Simulation summary

Crystal & Space group & Functional & Result \\
\hline
SnSiO4 & Cmmm & GGA-PBEsol & shear modulus (Hill average) 128.5 GPa; Young's modulus (Hill average) 327.5 GPa; Poisson's ratio (Hill average) 0.274; longitudinal speed of sound in a polycrystal 8.392 km/s; transverse speed of sound in a polycrystal 4.683 km/s \\
Hg$_2$SSe & P6$_3$mc & GGA-PBEsol & shear modulus (Hill average) 14.63 GPa; Young's modulus (Hill average) 40.30 GPa; elastic constant C11 75.45 GPa; elastic constant C12 47.83 GPa; elastic constant C13 39.92 GPa; elastic constant C33 88.25 GPa \\